With HSE06, we obtain for Zn₄FeMn (space group P4/mmm) (remark: doubtful) a formation energy of -0.02 eV per atom.

With MS-PBEl, we obtain for GaCdSbSe (space group R3m) (under biaxial strain of -2% in the (0001) plane) a volume of 28.5 Å³ per atom.

Calculations on Nb4CP2N (space group P-3m1) with LDA+SOC yield a density of states within about 0.2 eV of the Fermi level of 0.449 states/eV per atom.

Calculations on ordered BiSeBr₀.₇₅Cl₀.₂₅ (space group Cm) with HISS yield a calculated band gap of 2.06 eV.